First-principles data

[r2SCAN+rVV10] a Ga dangling bond (backed by two As and one O) near the interface of Al2O3 on cation-terminated In0.5Ga0.5As(001), 0.5 Å into the In0.5Ga0.5As from interface 2, the lower cation-terminated (001) face of In0.5Ga0.5As against Al2O3, total charge 0, reaction: Ga• + H2S → Ga-SH + H (remark: one path at one site in one model; the released atom ends up bonded, not free; the end is hardly a minimum; not checked against measurements): final-state energy on the reaction path, measured from the unreacted neutral dangling bond and isolated H2S = 0.32 eV
[RPBE] Si dangling bond bonded to three C atoms near the interface between nitrided SiO2 and the polar faces of 4H-SiC, 0.7 Å into the 4H-SiC from interface 1, the Si face, (0001), of 4H-SiC against nitrided SiO2, total charge 0, reaction: Si• + H2S → Si-SH + H (remark: one path at one site in one model; the bonds that change differ from those named; the end was held apart, and is no minimum; not checked against measurements): final-state energy on the reaction path, measured from the unreacted neutral dangling bond and isolated H2S = 1.97 eV